LaSbO3 (No. 160) | r²SCANh | computed direct band gap 4.787 eV
Li2BaSrSb2 (No. 164) | HSE06 | computed direct band gap 1.548 eV
LiGaTe2 (No. 115) | HSE06 | computed direct band gap 1.485 eV; vs lab value: LiGaTe2 (chalcopyrite, I-42d): band gap = 2.31 eV
Zn2AlGa3O8 (R-3m) | GW (G₀W₀@r²SCAN) | computed direct band gap 5.398 eV
Ga3AlPAs3 (No. 25), +1.5% biaxial strain in the (001) plane, other dimensions held | revM06 | computed direct band gap 3.078 eV
InGa2PAs2 (No. 8) | LDA | computed direct band gap 0.386 eV
Na2TlInBr4 (No. 10), +3% uniaxial strain along [100], other dimensions held | N12-SX | computed direct band gap 3.523 eV
AgAuN4Te2 (No. 2), -0.75% uniaxial strain along [010] | HISS | computed direct band gap 1.238 eV